Q: What does r2SCAN give for Au1 Ga2 Pd3 in Ibam?
A: The optical reflectivity R at 450 nm is 51 %, the optical reflectivity R at 550 nm is 56 %, the optical reflectivity R at 633 nm is 63 % and the optical reflectivity R at 650 nm is 63 %.

Task: estimate the r2SCAN result for Mg5ZnSn4 in P4/mmm.
Answer: optical reflectivity R at 450 nm 76 %, optical reflectivity R at 550 nm 83 %, optical reflectivity R at 633 nm 85 % and optical reflectivity R at 650 nm 86 %

Task: estimate the r2SCAN+rVV10 result for Ni2 P1 Te2 in P63/mmc.
Answer: optical reflectivity R at 450 nm 51 %, optical reflectivity R at 550 nm 54 %, optical reflectivity R at 633 nm 58 % and optical reflectivity R at 650 nm 57 %

Task: estimate the r2SCAN result for TiRhPd2 in P4/mmm.
Answer: optical reflectivity R at 450 nm 63 %, optical reflectivity R at 550 nm 68 %, optical reflectivity R at 633 nm 65 % and optical reflectivity R at 650 nm 65 %

Task: estimate the r2SCAN result for Cr2AlSi3 in P4mm.
Answer: optical reflectivity R at 450 nm 46 %, optical reflectivity R at 550 nm 46 %, optical reflectivity R at 633 nm 44 % and optical reflectivity R at 650 nm 43 %

Q: What does r2SCAN give for Au6In5 in Cmmm?
A: The optical reflectivity R at 450 nm is 77 %, the optical reflectivity R at 550 nm is 79 %, the optical reflectivity R at 633 nm is 82 % and the optical reflectivity R at 650 nm is 83 %.

Q: What does r2SCAN give for Mo2 V1 in C2/m?
A: The optical reflectivity R at 450 nm is 57 %, the optical reflectivity R at 550 nm is 59 %, the optical reflectivity R at 633 nm is 59 % and the optical reflectivity R at 650 nm is 60 %.

Q: What does r2SCAN+rVV10 give for Ca2PdSi in R3m?
A: The optical reflectivity R at 450 nm is 37 %, the optical reflectivity R at 550 nm is 49 %, the optical reflectivity R at 633 nm is 65 % and the optical reflectivity R at 650 nm is 67 %.

Task: estimate the r2SCAN result for Rh1 Ta5 in Cmmm.
Answer: optical reflectivity R at 450 nm 57 %, optical reflectivity R at 550 nm 61 %, optical reflectivity R at 633 nm 62 % and optical reflectivity R at 650 nm 64 %

Task: estimate the r2SCAN result for Ag5 Ca3 in P-62m.
Answer: optical reflectivity R at 450 nm 67 %, optical reflectivity R at 550 nm 68 %, optical reflectivity R at 633 nm 77 % and optical reflectivity R at 650 nm 77 %

Q: What does r2SCAN give for ScNi8P2 in C2/m?
A: The optical reflectivity R at 450 nm is 53 %, the optical reflectivity R at 550 nm is 58 %, the optical reflectivity R at 633 nm is 60 % and the optical reflectivity R at 650 nm is 60 %.

Q: What does r2SCAN give for Al1 B4 Nb3 in Pmmm?
A: The optical reflectivity R at 450 nm is 55 %, the optical reflectivity R at 550 nm is 51 %, the optical reflectivity R at 633 nm is 52 % and the optical reflectivity R at 650 nm is 53 %.